DFT results

Q: What does r2SCAN meta-GGA give for Cd2MgCaO4 [Pmn2_1]?
A: The formation energy is -2.07 eV/atom.

Q: What does r2SCAN+rVV10 give for Mn5Cd4Te9 [I-4m2]?
A: The largest atomic moment is 4.39 μB, the magnetisation is 0.00 T and the lead of parallel spins over the best other order is -68.1 meV per magnetic atom.

Task: estimate the r2SCAN meta-GGA result for AlSiAs [P3m1].
Answer: density 3.26 g/cm³, energy above competing phases 72 meV/atom and cohesive energy 4.06 eV/atom

Task: estimate the HSE06 hybrid DFT result for Sb3Se2 [C2/m].
Answer: calculated least direct gap 0.54 eV

Q: What does r2SCAN+rVV10 give for Y2TeS2 [Immm]?
A: The volume is 29.9 Å³/atom.

Task: estimate the HSE06 hybrid DFT result for HgGe2Si20P6H6 [R-3].
Answer: calculated least direct gap 2.25 eV

Q: What does r2SCAN meta-GGA give for Ni2CoSi6 [Immm]?
A: The shear modulus is 90 GPa and the Young's modulus is 231 GPa.

Task: estimate the Boltzmann transport at a constant relaxation time (r2SCAN's bands fitted to HSE06's, with spin-orbit coupling) result for Sb2Te3 [Pnma] (temperature: 600, bands: hse06, doping: 19).
Answer: Seebeck coefficient with 10¹⁹ holes per cm³ at 600 K from the bands alone 291 μV/K, conductivity mass with 10¹⁹ holes per cm³ at 600 K 0.35 mₑ, complexity factor with 10¹⁹ holes per cm³ at 600 K 1.6, peak power factor with holes at 600 K for 10 fs 13.2 μW/(cm K²), peak power factor with holes at 600 K for 10 fs along the best axis 17.2 μW/(cm K²) and ratio of the best axis's peak power factor with holes at 600 K to the worst axis's at that doping 1.5

Task: estimate the r2SCAN meta-GGA result for Fe3Co3Rh2 [P4/mmm].
Answer: largest atomic moment 3.22 μB, magnetisation 2.01 T, size of the spin polarisation at Fermi level 57 % and lead of parallel spins over the best other order 42 meV per magnetic atom

Task: estimate the an optimally tuned hybrid with spin-orbit coupling result for MgGa2SnAs4 [I-4].
Answer: calculated band gap 0.92 eV

Task: estimate the Boltzmann equation in r2SCAN+rVV10 result for Ga3In5Sr3BaGe15 [R3] (temperature: 300).
Answer: mean width of the phonons, as a share of their frequency, in r2SCAN with dispersion forces at 300 K 8.7 %

Task: estimate the HSE06+D3 result for SnAuBeCuTe4 [I-4].
Answer: calculated band gap 0.64 eV

Q: What does Boltzmann equation in PET-MAD, on a structure that the potential relaxed and DFT didn't give for VTaGa2Cs2O9 [P2_1/m] (temperature: 300)?
A: The mean lattice thermal conductivity at 300 K by the Boltzmann equation in a learned potential is 1.18 W/(m K), the lattice thermal conductivity in its best direction at 300 K by the Boltzmann equation in a learned potential is 1.34 W/(m K), the lattice thermal conductivity in its worst direction at 300 K by the Boltzmann equation in a learned potential is 1.05 W/(m K), the ratio of the best direction's lattice thermal conductivity to the worst's at 300 K by the Boltzmann equation in a learned potential is 1.27, the mean lattice thermal conductivity with one isotope of each element at 300 K by the Boltzmann equation in a learned potential is 1.18 W/(m K) and the mean width of the phonons, as a share of their frequency, at 300 K by the Boltzmann equation in a learned potential is 3.88 %.

Task: estimate the r2SCAN+rVV10 result for AgCuLi4Sb2 [P-4m2].
Answer: formation energy -0.47 eV/atom

Q: What does r2SCAN+rVV10, from the optical spectrum give for GeTeS2 [Pbcm]?
A: The plasma energy of the free electrons is 4.17 eV.

Q: What does Boltzmann equation in r2SCAN+rVV10 give for Mo2W4Hg3Se12 [C2/m] (temperature: 300)?
A: The mean lattice thermal conductivity at 300 K by the Boltzmann equation in r2SCAN is 7.14 W/(m K), the lattice thermal conductivity in its worst direction at 300 K by the Boltzmann equation in r2SCAN is 0.20 W/(m K), the ratio of the best direction's lattice thermal conductivity to the worst's at 300 K by the Boltzmann equation in r2SCAN is 52.67, the mean width of the phonons, as a share of their frequency, at 300 K by the Boltzmann equation in r2SCAN is 5.80 % and the share of the lattice thermal conductivity that is tunnelling between modes at 300 K by the Boltzmann equation in r2SCAN is 1.00 %.

Task: estimate the r2SCAN+rVV10 result for TlCs2As3P4 [Cc].
Answer: change of the mean refractive index with pressure 153.14 10⁻³ per GPa, largest stress-optic coefficient 183.6 per TPa, largest acousto-optic figure of merit for longitudinal sound 832.05 10⁻¹⁵ s³/kg and largest Brillouin figure n⁷p²/ρv 5413.7 10⁻⁹ m² s/kg

Q: What does HSE06 hybrid DFT give for GdNdO3 [Pna2_1] (remark: 4f levels left out)?
A: The calculated least direct gap is 5.67 eV.

Q: What does Boltzmann equation in PET-MAD, on a structure that the potential relaxed and DFT didn't give for Mg2SeS [P3m1] (temperature: 300)?
A: The mean lattice thermal conductivity at 300 K by the Boltzmann equation in a learned potential is 19.23 W/(m K), the lattice thermal conductivity in its best direction at 300 K by the Boltzmann equation in a learned potential is 21.18 W/(m K), the lattice thermal conductivity in its worst direction at 300 K by the Boltzmann equation in a learned potential is 15.33 W/(m K), the ratio of the best direction's lattice thermal conductivity to the worst's at 300 K by the Boltzmann equation in a learned potential is 1.38, the mean lattice thermal conductivity with one isotope of each element at 300 K by the Boltzmann equation in a learned potential is 20.58 W/(m K) and the mean width of the phonons, as a share of their frequency, at 300 K by the Boltzmann equation in a learned potential is 0.73 %.

Task: estimate the r2SCAN+rVV10 result for an AgBr2(112) slab [P4/nmm].
Answer: work function 6.03 eV

Q: What does r2SCAN+rVV10 give for RhO2 [I4/m]?
A: The volume is 12.8 Å³/atom.

Task: estimate the r2SCAN meta-GGA result for CsZr4O4(AsO4)3 [P-42m].
Answer: shear modulus 17 GPa and Young's modulus 44 GPa

Q: What does r2SCAN meta-GGA give for In4AuSr [Cmcm]?
A: The volume is 25.6 Å³/atom.

Task: estimate the r2SCAN, with independent particles result for Cu2ThSi2 [I4/mmm].
Answer: film's extinction coefficient k at 193 nm 2.54, film's refractive index n at 193 nm 1.97 and thickness for an optical density of 3 at 193 nm 41 nm

Q: What does r2SCAN+DMFT at 600 K with no U on the anions and a fixed double counting, paramagnetic, from the conductivity under 0.5 eV give for Co8TlK2Te8 [P4/mmm] (double counting: fixed, bands: r2scan, kelvin: 600, wavelength: 5000)?
A: The plasma energy of the conductivity under 0.5 eV by DMFT is 2.73 eV.

Task: estimate the r2SCAN meta-GGA result for pyrite-type SnO2.
Answer: formation energy -1.77 eV/atom
As measured, SnO2 (tetragonal, P42/mnm) has a formation enthalpy of -580.7 kJ/mol (298 K).

Q: What does r2SCAN meta-GGA give for BaCaSn2Te2O12 [P21]?
A: The density is 6.00 g/cm³, the energy above competing phases is 72 meV/atom and the cohesive energy is 4.61 eV/atom.

Task: estimate the HSE06 hybrid DFT result for AlSbO4 [P2/c].
Answer: calculated least direct gap 4.31 eV, density 5.92 g/cm³ and energy above competing phases 14 meV/atom

Task: estimate the r2SCAN meta-GGA result for Co2KGe2 [I4/mmm].
Answer: magnetic moment 0.00 μB/atom

Q: What does DFT (PBEsol) give for BeScSi [P-6m2]?
A: The resistivity at 300 K of a square wire 8 nm wide is 23.2 μΩ cm.

Task: estimate the Boltzmann equation in r2SCAN+rVV10 result for GaInAu2Te4 [I222] (temperature: 300).
Answer: mean lattice thermal conductivity at 300 K by the Boltzmann equation in r2SCAN 1.20 W/(m K), lattice thermal conductivity in its worst direction at 300 K by the Boltzmann equation in r2SCAN 0.60 W/(m K), ratio of the best direction's lattice thermal conductivity to the worst's at 300 K by the Boltzmann equation in r2SCAN 2.51, mean width of the phonons, as a share of their frequency, at 300 K by the Boltzmann equation in r2SCAN 4.68 % and share of the lattice thermal conductivity that is tunnelling between modes at 300 K by the Boltzmann equation in r2SCAN 5.18 %

Task: estimate the r2SCAN+rVV10 result for a LaTl2Br5(101) slab [Pnma].
Answer: surface energy 0.25 J/m2